Calculated properties

Within r2SCAN+rVV10, P42/nmc-phase HfO₂ whose cation sites are 3.12% Nb and whose anion sites are 1.56% N (stress-free, one quasi-random Hf31NbO63N cell) (remark: not checked against measurements) is found to have a polycrystalline bulk modulus in the Hill approximation of 202 GPa and a shear modulus G (VRH) of 65 GPa. Within HSE06 on r2SCAN+rVV10 geometries, a (110) superlattice of perovskite SrTiO3 and BaZrO3 (1 and 1 cation planes in turn, stress-free) (remark: not checked against measurements) is found to have an E − 0.5 E(perovskite SrTiO₃) − 0.5 E(perovskite BaZrO₃) of 143.9 meV per formula unit. One CO2 molecule in amorphous SiOCN with 11 at.% H (Si₄₀O₄₀N₁₈C₁₀H₁₄ model) (at one cell's lowest site, centred 2.85 Å from the nearest atom of the undisturbed glass, closest contact O to H 2.18 Å) was studied in PBE0-D3(BJ) on r2SCAN+rVV10 geometries (remark: not checked against measurements; the glass is a bond-switching model; for the intact gas, which may also react with the glass), where its incorporation energy E_inc (free-gas reference, negative means bound) equals -0.49 eV. the third transition state in the aqueous cleavage of the Si-N bond of Si(OH)3-NH2 (a cluster model of silicon nitride) by water (4 further explicit waters, in pure water, associative path; at this point: Si-N breaks) was studied in ωB97M-V/SMD//B3LYP-D4, where its Wiberg bond order between the central Si and the leaving N equals 0.13, its partial charge on the central Si from IAO population analysis equals 1.91 e and its leaving-nitrogen IAO charge equals -0.83 e. The band of the Si-H stretch of SiH bonded to three C (5 modes per cell) at the reacting site before the step Si-H* + HfCl4 → Si-HfCl3* + HCl on H-passivated 4H-SiC(0001) with one H per top-layer Si atom (1.0 nm² cell) was studied in r2SCAN+rVV10, where its intensity-weighted ⟨ν̃_harm⟩ equals 2189 cm-1, its Morse-corrected vibrational frequency equals 2113 cm-1 and its harmonic band position after H → D exchange equals 1575 cm-1. Within scalar-relativistic ωB97M-V, a single gas-phase pair of neutral H and Sn atoms (lowest electronic state found, relative to the separate atoms) (remark: not checked against measurements) is found to have an interatomic potential energy U(r) at r = 1.2 Å of 1.664 eV, an interatomic potential energy U(r) at r = 1.3 Å of -0.212 eV and an interatomic potential energy U(r) at r = 1.4 Å of -1.397 eV. The reaction C6H6N* + H2O → aniline + OH* at a full inhibitor layer of aniline (bound by aniline → C6H6N* + ½ H2; 2.0 per nm²) on bare tungsten(110) (1.48 nm² cell, gas at 10 Pa) was studied in transition-state theory on optB88-vdW//r2SCAN+rVV10 (remark: r2SCAN+rVV10 missed its lab check on layers' densities and losses; a higher saddle may lie on the way; the saddle covers only part of the step; the top comes before the co-reactant splits), where its log k_b (base 10, backward reaction, s⁻¹) at 250 °C equals 7.7 and its log10 of the reactive sticking coefficient at 250 °C equals -9.3. one Ga interstitial in phosphorus-doped silica glass with one P per eight Si (charge +1, mean over cells) was studied in r2SCAN (remark: not checked against measurements; the glass is a bond-switching model), where its migration energy barrier to a distance of 10 Å, referenced to the lowest site equals 1.12 eV.